Calculated properties

Within r2SCAN+rVV10, RbCa2Cl5 (C2/m) is found to have an average volume per atom of 35.0 Å³/atom. Cd4S2SeTe (I-42m, tetragonal) was studied in r2SCAN+rVV10, where its ρ equals 5.33 g/cm³, its formation energy ΔEcp relative to the most competing phases equals 24 meV atom⁻¹ and its atomization energy per atom equals 2.76 eV per atom. Hg2Mg5Rh4 (R-3m, rhombohedral) was studied in DFT (r2SCAN), where its ρ equals 8.84 g/cm³, its formation energy ΔEcp relative to the most competing phases equals 49 meV atom⁻¹, its atomization energy per atom equals 3.22 eV per atom and its electronic density of states at the Fermi level N(EF) equals 0.38 per eV per atom. Within hybrid DFT (HSE06), Al6Ge5 (R-3c) is found to have an average volume per atom of 20.1 Å³/atom. Within DFT (r2SCAN), the (11-22) surface of Y5Sn3 (P63/mcm) is found to have a specific surface energy of 1.06 J m⁻². A missing oxygen atom in HgO3Ti (R-3, rhombohedral) was studied in the study of a defect in HSE06 (on r2SCAN's structures), where its EC − ED (HSE06) equals 1.01 eV and its HSE06-calculated depth of the deepest anion vacancy defect level, measured from the nearer of the VBM and CBM equals 1.01 eV. Within r2SCAN+U, Bi24Cu7MnO48 (C2, monoclinic) is found to have a ΔHf of -1.19 eV per atom. The (109) surface of Co3NiPt5 (I4mm) was studied in DFT (r2SCAN), where its r²SCAN ΔE_ads(O) equals 0.20 eV. Within r2SCAN+rVV10, a (02-21) slab of Cu3La (R-3m, rhombohedral) is found to have a specific surface energy of 1.29 J m⁻². Within r2SCAN+rVV10, Mo3S2Ta3 (Amm2, orthorhombic) is found to have a total magnetic moment per atom of 0.00 μ_B/atom. Within r2SCAN+U, a (0001) slab of O3W2 (R-3c, rhombohedral) is found to have a specific surface energy of 1.80 J m⁻². ZnBe2F6 (C2/c) was studied in hybrid DFT (HSE06), where its calculated Eg^dir equals 8.49 eV, its ρ equals 3.07 g/cm³ and its formation energy ΔEcp relative to the most competing phases equals 22 meV atom⁻¹. Within r2SCAN+rVV10, a (110) slab of Au2MoNb2 (I4/mmm, tetragonal) is found to have a WF of 4.77 eV. Within DFT (r2SCAN), a (11-1) slab of Nb9O25P (C2, monoclinic) is found to have a specific surface energy of 0.98 J m⁻². A (110) slab of MgMnO12Ta4 (Cmmm, orthorhombic) was studied in DFT (r2SCAN), where its specific surface energy equals 1.23 J m⁻². Within DFT (r2SCAN), BrCdPZn (I2_12_12_1, orthorhombic) is found to have an ε_elec from r2SCAN of 5.83.